DFT results

perovskite BaTiO3 with 2 Pb for Ba in 8 formula units, one quasi-random cell, stress-free, space group Cm by HSE06 on r2SCAN+rVV10 geometries (remark: not checked against measurements) → calculated band gap 3.64 eV
phosphorus-substituted Al0.67Sc0.33N in the layered hexagonal structure held planar, with 4.17% of anion sites occupied by P, zero pressure, one Al32Sc16P2N46 SQS by PBEsol (remark: the same calculation in HSE06 missed its lab check) → calculated band gap (counting any defect levels) 1.40 eV
rock salt-type Al0.67Sc0.33N:Ca,Ti (8.33% Ca, 8.33% Ti, relative to all cations), zero pressure, one Al24Sc16Ti4Ca4N48 SQS by HSE06 on r2SCAN+rVV10 geometries (remark: this method missed its lab check) → calculated band gap (counting any defect levels) 1.10 eV
P42/nmc tetragonal ZrO2 containing 6.25% strontium and 12.5% tantalum on the metal sites, zero pressure, one Zr26Ta4Sr2O64 SQS by HSE06 (remark: not checked against measurements; the tetragonal cell is distorted, and is tetragonal only on average) → calculated band gap (counting any defect levels) 5.44 eV
polar orthorhombic (space group No. 29) ZrO2 with Mg on 3.12% of cation sites, compensating V_O on 1.56% and uncompensated V_O on 1.56% of O sites, zero pressure, single Zr31MgO62 SQS realization, uniform (no nucleation or domain walls) switching through the tetragonal phase by HSE06 on r2SCAN+rVV10 geometries → calculated band gap (at the transition state) 2.34 eV
P42/nmc tetragonal HfO2 containing 9.38% aluminum and 9.38% vanadium on the metal sites, zero pressure, one Hf26Al3V3O64 SQS by r2SCAN (remark: not checked against measurements; the tetragonal cell is distorted, and is tetragonal only on average) → calculated band gap (counting any defect levels) 2.35 eV
Al–Gd co-doped polar o-phase Hf0.5Zr0.5O2 (Pca2_1) with Al on 6.25% and Gd on 6.25% of cation sites, compensated by vacancies on 3.12% of O sites, stress-free, one Hf14Zr14Al2Gd2O62 SQS, homogeneous ferroelectric reversal, oxygen shifting across the cation planes via the Pbcm phase by HSE06 on r2SCAN+rVV10 geometries (remark: 4f levels left out) → calculated band gap (at the transition state) 4.67 eV
NbOI2-type monolayer NbOFCl oriented with F above and Cl below, relaxed from a polar initial structure by PBEsol with spin-orbit coupling (remark: not checked against measurements; another form is lower than the polar one) → calculated band gap 0.41 eV